{"compound": "diamond-cubic germanium", "space_group": "Fd3̄m", "system": "Rh_{Ge}, total spin moment of 1 μB in the 0 charge state and 0 μB in the -1 charge state", "method": "DFT-HSE06", "remark": "such energies were too low in their lab check", "vertical emission energy if radiative (electron capture at charge 0) [eV]": 0.18, "vertical photoionization energy (electron release from charge -1) [eV]": 0.54, "vertical emission energy if radiative (hole capture at charge -1) [eV]": 0.25, "vertical photoionization energy (hole release from charge 0) [eV]": 0.62}
{"compound": "SiF₂/TaSi₂(101̄2) (Si-terminated)", "method": "r²SCAN+rVV10//rev-vdW-DF2", "remark": "the same calculation in rev-vdW-DF2 missed its lab check on binding energies", "harmonic free energy of adsorption at 10 Pa (200 °C) [eV]": -0.85, "harmonic free energy of adsorption at 10 Pa (300 °C) [eV]": -0.61, "harmonic free energy of adsorption at 10 Pa (400 °C) [eV]": -0.36}
{"compound": "In-Ga-Zn oxide (amorphous, 1:2:1 metal atomic ratio)", "system": "O atom (bonded to 1 In, 1 Ga and 1 Zn; 3.66 Å from the defect) at interstitial H (charge +1; as a hydroxyl; nearest metals Zn at 2.4 Å, Ga at 2.4 Å, In at 2.4 Å, Ga at 2.8 Å and In at 2.8 Å)", "method": "DFT-r2SCAN", "remark": "not checked against measurements; a learned potential made the glass; without the cell's charged background, about 0.2 eV higher per unit of positive charge; with the core hole its sign may differ", "initial-state O 1s binding-energy shift (relative to its element's mean in the defect-free film) [eV]": -0.74, "initial-state O 1s binding-energy shift (relative to the same atom without the defect) [eV]": 0.07}
{"compound": "CF₂CO/Ir(211)", "method": "r²SCAN+rVV10//rev-vdW-DF2", "remark": "the same calculation in rev-vdW-DF2 missed its lab check on binding energies", "harmonic free energy of adsorption at 10 Pa (200 °C) [eV]": -2.52, "harmonic free energy of adsorption at 10 Pa (300 °C) [eV]": -2.22, "harmonic free energy of adsorption at 10 Pa (400 °C) [eV]": -1.91}
{"compound": "α-Al₂O₃ (0001) (hydroxylated, bridging OH: 15.3 nm⁻²)", "system": "Al atom (in C4H10AlO; bonded to O and C, and to 2 O of the surface) of the adsorbed product of the step O-H* + AlMe2(OiPr) → O-AlMe(OiPr)* + CH4, at a coverage of 0.73/nm²", "method": "PBEsol ΔSCF on r²SCAN+rVV10 geometries", "remark": "its lab check passed, but had no case like this; its calibration, in a metal, may not carry over; the product may have lower forms", "core-level Al 2p3/2 binding energy (from the vacuum level of the adsorbate-free surface, calibrated to one measured line) [eV]": 77.26}
{"compound": "gas-phase reaction GaHI2 → GaI2 + H", "method": "PBE0-D3(BJ)", "Ga-H distance to the leaving ligand in the reactant [Å]": 1.539, "total Wiberg-Mayer bond order to the leaving ligand": 0.89, "relaxed force constant of the bond that breaks [N/m]": 241, "Bader charge on the leaving ligand in the reactant [e]": -0.31, "electronic dissociation energy to unrelaxed fragments [kJ/mol]": 304}
{"compound": "SiN(C(CH3)(NCH(CH3)2))(CH(CH3)2) adsorbed on Si-terminated NiSi2(111)", "method": "rev-vdW-DF2", "shortest bond from adsorbate N to surface Si [Å]": 1.92, "shortest bond from adsorbate Si to surface Ni [Å]": 2.26, "shortest bond from adsorbate Si to surface Si [Å]": 2.33, "longest C-C bond length within the adsorbate [Å]": 1.53, "longest C-N bond length within the adsorbate [Å]": 1.50, "N-Si bond length within the adsorbate [Å]": 1.79}
{"compound": "amorphous-phase InGaZnO₄", "system": "Ga atom (bonded to 4 O and 1 H; to 4 O without the defect; 1.86 Å from the defect) at an O vacancy holding one H (charge +1; as H on metal; the missing O was bonded to 1 Ga and 2 Zn; nearest metals Zn at 1.9 Å, Zn at 2.1 Å, Ga at 2.1 Å, Zn at 2.8 Å and In at 3.3 Å)", "method": "HSE06 on r²SCAN geometries", "remark": "such values missed their lab check; a learned potential made the glass; includes a lasting rearrangement of the glass", "quadrupole coupling C_Q of ⁷¹Ga [MHz]": -17.5}
{"compound": "gas-phase ion-pair formation e⁻ + Ni(CO)3(thf) → Ni(CO)2(thf)⁻ (as loosely held pieces) + CO⁺ + e⁻", "system": "thf: tetrahydrofuran", "method": "B2GP-PLYP-D3(BJ)//ωB97X-D3(BJ)", "remark": "not checked against measurements; the double hybrid and the other functionals disagree; spin-contaminated", "thermochemical threshold energy at 0 K [eV]": 17.55}
{"compound": "nitrided SiO2 on Si(110)", "system": "O atom (bonded to 2 Si at 1.62 Å with an angle of 152°; 5.4 Å into the amorphous SiO2 from the interface) in a stack", "method": "PBEsol ΔSCF on HSE06 geometries", "remark": "atoms' shifts narrowly missed their lab check; one small model of the interface", "core-level O 1s binding-energy shift (relative to the mean line inside the amorphous SiO2) [eV]": 0.01, "initial-state part of the O 1s shift (relative to the mean line inside the amorphous SiO2) [eV]": 0.11, "final-state (screening) part of the O 1s shift (relative to the mean line inside the amorphous SiO2) [eV]": -0.10}
{"compound": "a-In-Ga-O (cation ratio In:Ga = 1:1)", "system": "O atom (bonded to 2 In and 2 Ga; 3.58 Å from the defect) at an O vacancy (charge 0; the missing O was bonded to 3 In and 1 Ga; nearest metals Ga at 1.7 Å, In at 2.0 Å, In at 2.5 Å, In at 2.7 Å and In at 3.2 Å)", "method": "DFT-r2SCAN", "remark": "such values missed their lab check; a learned potential made the glass; it may ionize in a larger cell", "quadrupole coupling C_Q of ¹⁷O [MHz]": 1.93, "field-gradient asymmetry η": 0.76}
{"compound": "B at the Σ11 (113)[1-10] symmetric tilt grain boundary in fcc Rh", "system": "interstitial, 1.19 solute atoms per nm²", "method": "LAK + Landauer transport", "remark": "the same calculation in r2SCAN missed its lab check on pure metals' clean boundaries; may not be converged", "specific resistance added to the clean boundary's [fΩ m²]": 0.013, "specific resistance [fΩ m²]": 0.199, "mean electron reflection probability [%]": 32.1, "Landauer conductance per area [×10¹⁵ S/m²]": 1.616}
{"compound": "HCl attack on a Si(OH)₃-OSi(OH)₃ cluster representing SiO₂ with Si–O bond rupture in aqueous medium", "system": "extra explicit H2O: 3, etchant: 1 mol/L, preassociated, mechanism: associative", "method": "ωB97M-V/C-PCM//B3LYP-D4", "remark": "this method missed its lab check", "Gibbs energy barrier at 25 °C (largest rise from the reactants or any minimum reached first) [kJ/mol]": 76.5, "log10 of the Eyring rate per bond in s⁻¹ (25 °C, 1 mol/L of preassociated etchant)": -0.6}
{"compound": "gas-phase release of a singly charged iodine cation from GaBrI⁺ to form GaBr", "method": "ωB97M-V//ωB97X-D3(BJ)", "remark": "not checked against measurements", "dissociation energy at 0 K [eV]": 3.53}
{"compound": "transfer of CH₃CH(CH₂)CH₃ from adsorbed Al(CH₃CH(CH₂)CH₃)Cl to the Al-terminated γ-TiAl(110) surface to leave adsorbed AlCl", "method": "harmonic transition-state theory on RPBE//rev-vdW-DF2", "log10 of the forward rate constant in s⁻¹ (200 °C)": 7.8, "log10 of the forward rate constant in s⁻¹ (300 °C)": 8.6, "log10 of the forward rate constant in s⁻¹ (400 °C)": 9.1, "log10 of the backward rate constant in s⁻¹ (300 °C, per site at unit coverages)": 10.1}
{"compound": "In-Ga-Zn oxide (amorphous, 5:1:3 metal atomic ratio)", "system": "O atom (neighbours Ga at 1.84 Å (which has 4 O), Zn at 1.94 Å (4 O), In at 2.08 Å (5 O); 3.46 Å from the defect) at an O vacancy (charge +2; the missing O was bonded to 3 In and 1 Zn; nearest metals Zn at 2.1 Å, In at 2.5 Å, In at 2.8 Å, In at 2.9 Å and Zn at 3.2 Å), broadened by 1 eV, energy scale aligned to the experimental peak of ZnO", "method": "r²SCAN with half a core hole", "remark": "not checked against measurements; a learned potential made the glass; includes a lasting rearrangement of the glass", "peak cross-section of the O K-edge absorption (1st of 2 peaks) [Mb]": 1.27, "peak cross-section of the O K-edge absorption (2nd of 2 peaks) [Mb]": 0.44}